Computed values

With PBEsol on r²SCAN geometries, we obtain for vacancy-mediated silver diffusion in iridium monosilicide [Pnma, no. 62] (Ir-substitutional, in a pair with V_Ir, axes chosen so that c > a > b, rich limits at Δμi = 0 or zero vacancy formation energy, whichever is reached first, without other compounds) (remark: the same calculation in r2SCAN missed its lab check; an upper bound; diffusion in real samples may be far faster) an activation energy of diffusion with equilibrium vacancies (Ir-rich) of 4.89 eV and an activation energy of diffusion with equilibrium vacancies (Si-rich) of 3.44 eV.